Computed values

With rev-vdW-DF2, we obtain for the reaction CH3CH2C* → CH3CHC* + H* on Si/Ti-terminated Ti5Si3(0001) (remark: not checked against measurements; the program warned about an electronic state) a reaction energy (each species adsorbed separately) of -0.86 eV.